Computed values

Mg₂CaCl₆ [C2/m]; PBE+D3(BJ) (remark: without LO-TO splitting); ω_max(Γ) 346 cm⁻¹
CuGaPCl [R3m], +4.5% [0001] uniaxial strain; HSE06 hybrid DFT; theoretical minimum vertical band gap 2.335 eV
Li₂PbTeO₆ [R3]; GW (G₀W₀@PBE); theoretical minimum vertical band gap 2.043 eV
Li₄CaCdSi₂ [R3̄m]; SevenNet-0 (machine-learned potential); lowest zone-center optical phonon frequency (negative if imaginary) -53.17 cm⁻¹
TiPO₄ [Cmcm]; DFT (PBEsol); formation energy from the elements -2.62 eV/atom
tetragonal ZrOS [P4/nmm], +1% [110] uniaxial strain; DFT (PBEsol); mean transverse normal strain -0.254 %
BaPt2S3 [P41212], +1.6% biaxial strain in the (001) plane; HSE06@PBE; theoretical minimum vertical band gap 2.267 eV
Ti2SSe3 [P3m1]; GFN1-xTB (tight binding) (remark: doubtful: it relaxed to a cell whose proportions differ from the given one's by over 8%); DOS within ~0.2 eV of EF 0.715 states/eV per atom